* rutile TiO2 supercell (16 formula units) with 1 P substituting for Ti and 1 N for O, lowest-energy configuration found, relaxed to zero stress, space group Cm: DFT-PBEsol (remark: not checked against measurements; the rutile cell is partly reconstructed; the rutile cell can't hold a distortion that may lower it) lowest zone-center optical phonon (48-atom cell, no LO-TO splitting) 73 cm-1, highest zone-center optical phonon (48-atom cell, no LO-TO splitting) 1117 cm-1
* In-substituted perovskite BaZrO3 (1 In_Zr + 1 H_i per 8 f.u.), lowest in energy of the configurations tested, no applied stress, space group Pm: DFT-PBEsol (remark: not checked against measurements) lowest zone-center optical phonon (41-atom cell, no LO-TO splitting) 33 cm-1, highest zone-center optical phonon (41-atom cell, no LO-TO splitting) 3212 cm-1
* rock-salt MgO:Ti with 1 Ti_Mg and 1 Mg vacancy in 16 formula units, most stable configuration found, cell and ions fully relaxed, I4/mmm symmetry: DFT-PBEsol (remark: not checked against measurements) lowest zone-center optical phonon (31-atom cell, no LO-TO splitting) 190 cm-1, highest zone-center optical phonon (31-atom cell, no LO-TO splitting) 658 cm-1
* perovskite BaZrO3 with 1 Zn substituting for Zr and 1 O vacancy per 8 formula units, lowest-energy configuration found, relaxed to zero stress, space group Cm: DFT-PBEsol (remark: not checked against measurements) lowest zone-center optical phonon (39-atom cell, no LO-TO splitting) 33 cm-1, highest zone-center optical phonon (39-atom cell, no LO-TO splitting) 792 cm-1